| Formula | Space group | System | Functional | Remark | Result |
|---|---|---|---|---|---|
| Ar/1H-WSe2 (one Ar atom, pristine free-standing monolayer) | - | - | rev-vdW-DF2 on r2SCAN+rVV10 geometries | r2SCAN+rVV10 missed its lab check on the few such cases measured; bonds of the sheet break open; new bonds form within the sheet | energy change from the free gas to the well inside the opening 9.73 eV |
| amorphous In-Ga oxide (In:Ga = 1:5) | - | In atom (bonded to 5 O; to 6 O without the defect; 3.62 Å from the defect) at an O vacancy holding one H (charge -1; as H on metal; the missing O was bonded to 1 In and 2 Ga; nearest metals Ga at 1.3 Å, Ga at 2.0 Å, In at 2.2 Å, Ga at 3.5 Å and Ga at 3.6 Å) | HSE06 on r2SCAN geometries | such values missed their lab check, which had only other elements; a learned potential made the glass; metals trap two of the electrons, and in HSE06 such forms are almost never as stable as charge +1 | quadrupole coupling constant C_Q of ¹¹⁵In -237 MHz |
| gaseous GaMe(OH)2 | - | name: dihydroxo(methyl)gallium | G0W0@ωB97X-D3(BJ)//ωB97X-D3(BJ) | not checked against measurements | BE of occupied level 8 (levels counted from the highest, degeneracies grouped) 16.1 eV; BE of occupied level 9 (levels counted from the highest, degeneracies grouped) 17.0 eV; BE of occupied level 10 (levels counted from the highest, degeneracies grouped) 22.7 eV; BE of occupied level 11 (levels counted from the highest, degeneracies grouped) 26.3 eV; BE of occupied level 12 (levels counted from the highest, degeneracies grouped) 26.6 eV; BE of occupied level 13 (levels counted from the highest, degeneracies grouped) 30.4 eV |
| α-quartz silicon dioxide | - | Na–B defect pair (Na_i–B_Si), charge -1, spin 1/2, about C1 symmetry, nucleus: O with 2 Si at 1.60 to 1.75 Å and 1 Na at 2.23 Å, 1.75 Å from the atom with the most spin | DD-PBE0 on HSE06 geometries | this charge is never the stable one | isotropic ¹⁷O HFCC -167 MHz; anisotropic ¹⁷O hyperfine coupling constant b (A∥ = a + 2b) -15.8 MHz; nuclear quadrupole coupling constant of ¹⁷O -4.83 MHz; spin-up minus spin-down electron count in the atom's Voronoi cell 0.130 electrons |
| Si(001)-(2×1) slab with the remaining surface sites passivated by hydrogen | - | band of the Si-Si stretch of SiH3 bonded to Si (mixed with the motion of the slab's own bonds; one mode per cell) at the reacting site after the step Si2H6(g) → SiH3* + SiH3* (at the two atoms of one dimer (bare Si and bare C)), cell covering 2.4 square nanometres | r2SCAN+rVV10 | not checked against measurements; the product may have lower forms; less sure, as it couples to atoms that were held | infrared intensity I⊥ (per cell, field perpendicular to the surface plane) 0.4 km/mol |
| clean (10-10) face of AlN | - | reaction Ga(C2H5)3(g) → Ga(C2H5)2* + C2H5* (dissociative adsorption; Ga(C2H5)2 goes to the N atom and C2H5 to the Al atom) at two top atoms that face each other across a trough (bare Al and bare N), cell cross-section 1.23 nm² parallel to the surface | rev-vdW-DF2//r2SCAN+rVV10 | r2SCAN+rVV10 missed its lab check on barriers; a higher saddle may lie on the way | activation barrier from the adsorbed state 0.42 eV; energy of the transition state above the separated reactants -1.80 eV; reverse barrier height Eb,rev 0.31 eV |
| MoC | P-6m2 | Si migration by the interstitial mechanism | optB86b-vdW on r2SCAN geometries | not checked against measurements | activation energy for migration within the (001) plane 1.84 eV; upper limit on the migration energy for diffusion in all three dimensions 4.92 eV; formation energy of the highest transition state for Si migration, referenced to bulk Si 6.44 eV |
| reaction SiH2I2* → SiHI2* + H* on Ru/Si-terminated CsCl-type RuSi(110) precovered with 7.2 Cl per nm² | - | 0.97 nm² of surface per periodic cell | rev-vdW-DF2 | not checked against measurements; the layer rearranges into a higher form than its reference, and a lower one may exist; an adsorbed state may be short-lived | reaction energy for separately adsorbed reactants and products 0.00 eV |
| amorphous ternary oxide containing indium and gallium in a mole ratio of 3 to 1 | - | O atom (bonded to 3 In and 1 Ga; 2.90 Å from the defect) (the higher in coupling of 2 such) at an O vacancy (charge 0; the missing O was bonded to 3 In and 1 Ga; nearest metals Ga at 1.6 Å, In at 2.0 Å, In at 2.3 Å, In at 2.7 Å and Ga at 3.4 Å) | LAK on r2SCAN geometries | such values missed their lab check; a learned potential made the glass; it may ionize in a larger cell | ¹⁷O QCC (C_Q) 1.88 MHz |
| bare Mo(110) surface | - | band of the rock of CH3 bonded to three Mo (mixed with the Mo-C stretch of CH3 bonded to three Mo; the lower in wavenumber of 2 such; one mode per cell) at the reacting site after the step InMe3 → InMe2* + Me*, cell covering 1.1 square nanometres | rev-vdW-DF2 | such values missed their lab check in r2SCAN+rVV10; the product may have lower forms | harmonic vibrational wavenumber ν̃ 429 cm-1 |
| diamond-cubic Ge | Fd-3m | S on Ge's site next to interstitial O, at the measured lattice, charge +1, Cs symmetry, local vibrational mode: the 2nd highest of 3 | HSE06 | the cell may be too small | ω_harm (64-site cell, 1 k-point) 441 cm-1 |
| [Zr(C6H5O3)(OH)(H2O)4]2+ cation in aqueous media | - | pentagonal bipyramidal, singlet, ligand bound by 1 carbonyl O and 1 phenolic O; ligand, in any protonation state: maltolate | B3LYP-D4/C-PCM with 12 explicit outer waters | - | average zirconium–phenolic O bond length 2.169 angstrom; average Zr–O_carbonyl distance 2.235 angstrom; average Zr–OH bond length 1.934 angstrom; average Zr–Ow bond distance 2.249 angstrom; number of solute–outer water hydrogen bonds with the solute as donor 9; number of hydrogen bonds donated to the solute by outer-shell water molecules 3 |